DFT results

The band of the Si-O stretch of OH bonded to Si (mixed with the bend of OH bonded to Si; motion of the slab's own bonds; 9 modes per cell) at the reacting site before the step O-H* + Hf(OiPr)4 → O-Hf(OiPr)3* + iPrOH on hydroxylated α-cristobalite SiO2(101) (single silanols, 4.9 OH/nm²) (supercell cross-section 1.6 nm²) was studied in r2SCAN+rVV10 (remark: such values missed their lab check in r2SCAN+rVV10), where its minimum harmonic wavenumber among the band's modes equals 889 cm^-1, its ν̃_harm of the band's highest-wavenumber component equals 957 cm^-1, its harmonic infrared absorption frequency for surface-normal polarisation equals 931 cm^-1 and its harmonic wavenumber for an electric field parallel to the surface equals 912 cm^-1.